DFT results

Formula  Symmetry  System  Method  Result
L12 Fe₃Pt  -  -  EAM (force field)  lowest optical phonon at the zone centre (negative if imaginary) 144.6 cm⁻¹
cubic V-Mo-Cu compound V₂MoCu  Fm3̄m  -  SG4  lowest optical phonon at the zone centre (negative if imaginary) 182.4 cm⁻¹
orthorhombic W₂SiGe  Pmmm  same cell size and shape as Ti₂SiGe  PET-OMAD-S (machine-learned potential)  lowest optical phonon at the zone centre (negative if imaginary) -80.47 cm⁻¹
tetragonal lanthanum zinc silicide (LaZnSi)  I4₁md  -  GGA-PBEsol  lowest optical phonon at the zone centre (negative if imaginary) 98.50 cm⁻¹
InAl3AsBi3  Amm2  -  GGA-PBEsol  lowest optical phonon at the zone centre (negative if imaginary) 30.67 cm⁻¹; mean lattice thermal conductivity at 300 K 8.202 W/(m K); mean lattice thermal conductivity at 300 K with a single isotope of each element 8.204 W/(m K)
orthorhombic SrGeSn₂O₆  Imm2  -  GGA-PBEsol  lowest optical phonon at the zone centre (negative if imaginary) 68.31 cm⁻¹; mean electronic relative permittivity 5.221; long-wavelength refractive index (mean over directions) 2.285
Sn2OFBr  Cmme  +5.4% shear strain between [010] and [001]  r2SCAN meta-GGA  lowest optical phonon at the zone centre (negative if imaginary) 48.38 cm⁻¹; mean electronic relative permittivity 5.502; long-wavelength refractive index (mean over directions) 2.346
rhombohedral barium lanthanum telluride (BaLaTe₂)  R3̄m  biaxial ε_∥ = -1%, (0001) plane  SevenNet-0 (machine-learned potential)  lowest optical phonon at the zone centre (negative if imaginary) 56.26 cm⁻¹